C interstitial (C_i) near the interface, nitrided SiO₂ on 4H-SiC polar faces, 1.8 Å into the amorphous SiO2 from interface 1, the Si face, (0001), of 4H-SiC against nitrided SiO2, bonded to 1 C + 1 H at charge +2, bonded to 1 C + 2 Si at charge -2 | DFT-r2SCAN (remark: one site in one model; a metastable level in HSE06; its rebonding leaves an atom further out short of a bond; the defect moves or rebonds away from this site; not converged with the cell's size; the same calculation in HSE06 missed its lab check) | defect level (+2/+1) above E_V of 4H-SiC 0.25 eV